DFT results

When Sb2AlAs3 [P3m1] is calculated with PBE, the volume is 32.1 Å³/atom.